neptunium iron germanide (NpFe2Ge2) (space group I4/mmm), (100) surface, 4.0 Å thick layer; TM; near-Fermi-level density of states (DOS, window half-width ≈ 0.2 eV) 0.692 states/eV per atom; electron spin polarization in an energy window around E_F 26.00 %; highest spin moment of any atom 1.820 Bohr magnetons
platinum diselenide (space group R-3m); HSE06+D3; calculated VBM–CBM gap 0.9 eV; vs lab value: PtSe2 (1T, P-3m1): band gap = 0.62 eV (film, bilayer, scanning tunneling spectroscopy)
Nb-V-Cr compound NbV2Cr (space group C2/m); DFT (PBEsol); B_0 206 GPa
Ru-Ni-Cu-Al compound Ru2NiCuAl2 (space group P4mm), neutral Ni vacancy, relative to the pure elements, supercell of 24 atoms; PET-OMat-S (machine-learned potential); formation energy 1.1 eV